Q: What does r2SCAN+rVV10 with HSE06 band edges give for a Pbcn BiVO4(010)/P63mc AlN(11-20) junction?
A: The valence offset (film less substrate) is -0.38 eV and the conduction offset (film less substrate) is -2.47 eV.